Formula  Case  Method  Remark  Quadrupole coupling C_Q of ⁷¹Ga [MHz]
amorphous InGaZnO₄ with a low mass density of 5.53 g cm⁻³  Ga atom (bonded to 4 O at 1.84 to 1.92 Å), quenched structure 4, no defects  HSE06 on r2SCAN geometries  such values missed their lab check; a learned potential made the glass  13.7